Computed values

Formula & Symmetry & Case & Method & Remark & D(E) averaged from about 0.2 eV below to about 0.2 eV above E$_F$ [states/eV per atom] \\
\hline
MnP$_2$V & Pmn2$_1$, orthorhombic & (010) facet, 5.3 Å thick & DFT-PBEsol & doubtful & 0.968 \\
B$_2$Ta$_3$ & P4/mbm, tetragonal & (100) facet, 12.4 Å thick & DFT (LDA) & - & 0.507 \\